Calculated properties

Sc$_2$Mn$_2$Ga$_2$C in C2/m (at a pressure of 10 GPa) was studied in DFT (LDA), where its density of states N(E) averaged over approximately E$_F$ ± 0.2 eV equals 0.560 states/eV per atom. Within DFT-r2SCAN, NbV$_2$Sn in Ama2 is found to have a density of states N(E) averaged over approximately E$_F$ ± 0.2 eV of 1.174 states/eV per atom. Within r²SCAN+SOC, Zr$_4$O$_2$SbS in P$\bar{6}$m2 (+0.75% [0001]/[1$\bar{1}$00] shear strain) is found to have a density of states N(E) averaged over approximately E$_F$ ± 0.2 eV of 0.490 states/eV per atom, an energy relative to the unstrained structure of 0.215 meV per atom and a shear stress τ of 0.570 GPa. YCo$_2$NiGa$_4$ in R$\bar{3}$m (under uniaxial strain of -1.5% in the [0001] direction) was studied in HISS, where its density of states N(E) averaged over approximately E$_F$ ± 0.2 eV equals 0.339 states/eV per atom. V$_5$Ge in P$\bar{6}$2m (at the lattice parameters of Ti$_5$Ge) was studied in DFT (LDA), where its density of states N(E) averaged over approximately E$_F$ ± 0.2 eV equals 1.753 states/eV per atom. Hg$_4$PbTe$_5$ in R$\bar{3}$m (at the lattice parameters of Cd$_4$PbTe$_5$) was studied in DFT-r2SCAN, where its density of states N(E) averaged over approximately E$_F$ ± 0.2 eV equals 0.444 states/eV per atom. AgSnBi$_2$Te$_4$ in P2/m (at a pressure of 8 GPa) was studied in WC, where its density of states N(E) averaged over approximately E$_F$ ± 0.2 eV equals 0.376 states/eV per atom. Within DFT-r2SCAN, MnBi$_2$O$_6$ in P$\bar{3}$1m (at the lattice parameters of MgBi$_2$O$_6$) is found to have a density of states N(E) averaged over approximately E$_F$ ± 0.2 eV of 0.336 states/eV per atom and a spin polarization P close to the Fermi level of -5.18 %.